{"compound": "GdK₃O₈P₂", "space_group": "P2₁/m", "method": "r2SCAN", "averaged K self-IFC [N/m]": 50, "averaged Gd self-IFC [N/m]": 210, "averaged P self-IFC [N/m]": 1009, "averaged O self-IFC [N/m]": 313}
{"compound": "MgPTe₃", "space_group": "C2/m", "system": "calculated at 600 K", "method": "r2SCAN+rVV10", "frequency at 50% cumulative lattice thermal conductivity for 100 nm grains [cm^-1]": 35, "frequency at 90% cumulative lattice thermal conductivity for 100 nm grains [cm^-1]": 69}
{"compound": "BCuHg₂S₄", "space_group": "I4̄", "method": "r2SCAN", "elastic constant C16 [GPa]": -1.0}
{"compound": "F₂Ge₂Ho₃LiO₈", "space_group": "C2/c", "method": "r2SCAN", "lithium phonon band centre [cm^-1]": 301, "holmium phonon band centre [cm^-1]": 141, "germanium phonon band centre [cm^-1]": 303, "oxygen phonon band centre [cm^-1]": 463, "fluorine phonon band centre [cm^-1]": 265}